Simulation summary

We ran DFT (PBEsol) on a slab cut parallel to the (100) plane of copper bismuth oxide (CuBiO<sub>3</sub>) (around 10 Å in thickness, indices relative to the ordered structure's axes) and found that its work function φ is 5.3 eV.